DFT results

Within LC-ωPBE, GaAl3Sb2As2 (space group Amm2) is found to have a shear modulus (Hill average) of 44.88 GPa, a Young's modulus (Hill average) of 113.0 GPa, a highest zone-centre vibration of the computed cell of 388.0 cm⁻¹, a Poisson's ratio (Hill average) of 0.259, a Vickers hardness (empirical estimate) of 6.777 GPa and a longitudinal speed of sound in a polycrystal of 5.514 km/s.
Within vdW-DF3-opt1, the (10-10) surface of RhNi2Te6 (space group P-31m) (11.6 Å film) (remark: doubtful: it includes the strain energy of another functional's geometry) is found to have a surface energy of 0.8 J/m2.
Al substituting for Sn (site 6 of 7) in Sn7Ge2Si5 (space group Imm2) (1 in 14) was studied in DFT (r2SCAN), where its substitution energy equals -0.1 eV.
Bi2K2Rb3Cs (space group P3m1) was studied in hybrid DFT (HSE06), where its lattice constant a equals 6.318 Å and its lattice constant c equals 11.71 Å.
Within DFT (r2SCAN), the (10-10) surface of Y3Ag2Al (space group P-3m1) (13.1 Å film) is found to have a work function of 3.0 eV.
Hafnium at the niobium position (8-fold site) in W4Nb5 (space group I4/mmm) (1-in-15 replacement) was studied in MS0, where its density of states within about 0.4 eV of the Fermi level equals 0.832 states/eV per atom.
Within hybrid DFT (HSE06), a neutral copper vacancy (site 1 of 4) in Cu8Y3Mg (space group Cm) (36-atom cell, μ_i = μ_i(pure element)) (remark: doubtful: it includes the strain energy of another functional's geometry) is found to have a formation energy of 1.2 eV.
Within r²SCAN0, Si8P7N (space group Cm) is found to have a calculated band gap of 1.4 eV.
Within hybrid DFT (HSE06), neutral hydrogen at an interstitial site in Zr3Sc2CaN6 (space group P-1) (supercell of 36 atoms) is found to have a density of states within about 0.4 eV of the Fermi level of 0.151 states/eV per atom.
Within PBEsol+DMFT, SnTi2 (space group P63/mmc) is found to have a largest lasting moment of a d shell in the paramagnet of 0.216 μB, a largest instantaneous moment of a d shell of 1.696 μB and a mass enhancement of the quasiparticles of 1.266.
The (010) surface of wolframite-type gallium tantalate (5.6 Å thick film) was studied in hybrid DFT (HSE06) (remark: doubtful: the cells may differ in a second way, such as a distortion that only some of them made, so their differences needn't come from the stated change), where its surface energy equals 0.7 J/m2.
Iodine at the selenium position (site 6 of 7) in Zr2Hf3Se7Te3 (space group P3m1) (1-in-21 replacement) was studied in optB88-vdW, where its density of states within about 0.4 eV of the Fermi level equals 0.267 states/eV per atom.